Calculated properties

| crystal | symmetry | case | theory | result | measured |
|---|---|---|---|---|---|
| V2Y2O3S2 | #139 | - | r²SCANh | net magnetic moment 0.00 μB/atom | - |
| Pd2O3 | Cmmm | - | DFT (PBE) | bulk modulus 168 GPa | - |
| LuTl2LiF6 | #186 | - | hybrid DFT (HSE06) | volume 16.9 Å³/atom | - |
| IrCuCs2Br6 | #225 | - | r²SCAN+rVV10 | formation energy -1.02 eV/atom | - |
| VCsO2 | #122 | - | r²SCAN+U | formation energy -2.13 eV/atom | - |
| B1 KF | - | - | hybrid DFT (HSE06) | computed least direct gap 8.10 eV; density 2.49 g/cm³; energy above competing phases -583 meV/atom | band gap = 10.7 eV (rocksalt), density = 2.48 g/cm³ (NaCl type, 293 K) |
| EuH2B2O3 | #157 | - | DFT (r2SCAN) | formation energy -2.02 eV/atom | - |
| AgSbP2Se6 | #163 | spin polarization neglected | DFT (r2SCAN) | formation energy -0.20 eV/atom | - |
| ZrScF6 | #166 | - | DFT (r2SCAN) | computed band gap 0.38 eV | - |
| PdAg2Bi3 | P63/mcm | - | DFT (r2SCAN) | shear modulus 12 GPa; Young's modulus 34 GPa | - |
| MnCl2·2H2O | #12 | - | r²SCAN+rVV10 | formation energy -1.29 eV/atom | formation enthalpy = -261 kcal/mol for MnCl2(H2O)2 (298 K) |
| Ni3NbB4 | #176 | - | DFT (PBE) | density 7.14 g/cm³; energy above competing phases 65 meV/atom; cohesive energy 6.17 eV/atom; states at Fermi level 0.53 per eV per atom | - |
| TlCd2Ca2Li | #63 | - | DFT (r2SCAN) | density 5.69 g/cm³; energy above competing phases 45 meV/atom; cohesive energy 2.02 eV/atom; states at Fermi level 0.48 per eV per atom | - |
| MgCaSe2 | #156 | - | hybrid DFT (HSE06) | net magnetic moment 0.00 μB/atom | - |
| ZrCeN3 | #12 | - | the learned potential PET-OMATPES, at its own relaxed structure and not DFT's | volume in a learned potential, at its own relaxed structure 13.60 Å³ per atom; formation energy in a learned potential, at its own relaxed structures -1.396 eV per atom; energy above rivals in a learned potential, at its own relaxed structures 208 meV per atom | - |
| Cs2PtAu2C4N4 | #12 | - | r²SCANh | computed band gap 3.46 eV | - |
| MgEr2Se4 spinel | - | - | DFT (PBE) | density 5.73 g/cm³; energy above competing phases 6 meV/atom | - |
| Ne2MoS2 | #156 | - | r²SCAN+rVV10 | density 3.50 g/cm³; energy above competing phases 24 meV/atom; cohesive energy 3.03 eV/atom | - |
| Tl4SiO4 | #147 | - | DFT (r2SCAN) | density 8.05 g/cm³; energy above competing phases 68 meV/atom; cohesive energy 4.18 eV/atom | - |
| Ti2SbP | #194 | - | DFT (r2SCAN) | formation energy -1.01 eV/atom | - |
| BaHgTe2 | Pnma | - | hybrid DFT (HSE06) | computed band gap 1.50 eV | - |
| LiAlC2N4 | #58 | - | DFT (r2SCAN) | formation energy -0.64 eV/atom | - |
| Mn2VAs | #225 | - | DFT (PBE) | density 8.35 g/cm³; energy above competing phases 84 meV/atom; cohesive energy 4.23 eV/atom; states at Fermi level 0.36 per eV per atom | - |
| BaCo4Ge4 | I4/m | no spin | DFT (r2SCAN) | formation energy -0.13 eV/atom | - |